DFT results

According to r²SCAN, ordered Ge₀.₆Si₀.₄ (space group R3̄m, no. 166) (biaxial ε_∥ = +3%, (0001) plane) has a lowest optical phonon at the zone centre (negative if imaginary) of 55.68 cm⁻¹.
At the HSE level, intermetallic NiCuAl (space group Cmcm, no. 63) shows a lowest optical phonon at the zone centre (negative if imaginary) of 77.78 cm⁻¹.
According to HSE03, CdCuOS (space group P4/nmm, no. 129) (biaxial ε_∥ = +1.5%, (100) plane) has a lowest optical phonon at the zone centre (negative if imaginary) of 12.06 cm⁻¹.
According to r²SCAN, ordered SnS₀.₈Se₀.₂ (space group R3̄m, no. 166) has a lowest optical phonon at the zone centre (negative if imaginary) of -71.47 cm⁻¹.
According to HSE, Hf2Sn (space group Cmmm) (+2% biaxial strain in the (100) plane, other dimensions held) has a lowest optical phonon at the zone centre (negative if imaginary) of 78.06 cm⁻¹.
According to r²SCAN, BaAu2HfSe3S (space group P1) has a lowest optical phonon at the zone centre (negative if imaginary) of 30.29 cm⁻¹, a mean electronic relative permittivity of 6.410 and a long-wavelength refractive index (mean over directions) of 2.532.
At the r²SCAN level, CaCdGe (space group P4/nmm) (on the lattice of CaMgGe) shows a lowest optical phonon at the zone centre (negative if imaginary) of 81.89 cm⁻¹.
According to HSE, BeMg₂SeTe₃Zn (space group Amm2, no. 38) has a lowest optical phonon at the zone centre (negative if imaginary) of 49.95 cm⁻¹.
At the r²SCAN level, Y3Zr (space group Pm-3m) shows a lowest optical phonon at the zone centre (negative if imaginary) of 101.1 cm⁻¹, an electron-phonon coupling constant λ of 0.584 and an electrons' mean free path at 300 K of 2.405 nm.
According to HSE, CuYGe (space group P63mc) has a lowest optical phonon at the zone centre (negative if imaginary) of 80.19 cm⁻¹.
At the HSE level, ordered Ba₀.₅Ca₀.₅ (space group Cmmm, no. 65) (in the BaSr lattice) shows a lowest optical phonon at the zone centre (negative if imaginary) of 40.30 cm⁻¹.
According to HSE, ordered Si₀.₂₅Ge₀.₇₅O₂ (space group P4̄, no. 81) (+2.4% (001) biaxial strain, out-of-plane dimension fixed) has a lowest optical phonon at the zone centre (negative if imaginary) of 37.57 cm⁻¹.
At the HSE level, ordered IrIn₀.₅Al₀.₅ (space group P4/mmm, no. 123) shows a lowest optical phonon at the zone centre (negative if imaginary) of 84.49 cm⁻¹.
At the HSE level, the niobium palladium silicide Nb₂PdSi₂ (space group Immm, no. 71) ([100] axis strained by +1.5%, remaining dimensions unchanged) shows a lowest optical phonon at the zone centre (negative if imaginary) of 105.5 cm⁻¹.
At the optPBE-vdW level, Se₂TeZn₃ (space group P3m1, no. 156) shows a lowest optical phonon at the zone centre (negative if imaginary) of 35.41 cm⁻¹.
At the GGA-PBEsol level, Ta5TiN6 (space group Imm2) shows a lowest optical phonon at the zone centre (negative if imaginary) of 147.1 cm⁻¹, an electron-phonon coupling constant λ of 0.207 and an electrons' mean free path at 300 K of 17.00 nm.